Calculated properties

BLYP+SOC run on trigonal tantalum niobium carbide TaNbC (space group P3m1) finished: enthalpy of formation = -0.58 eV atom⁻¹